* Cd$_{3}$ZnSe$_{2}$S$_{2}$ in Pmm2, no. 25: DFT-LDA mixing enthalpy with respect to Pmm2 Cd$_{3}$ZnSe$_{4}$ and Pmm2 Cd$_{3}$ZnS$_{4}$ 8.084 meV atom⁻¹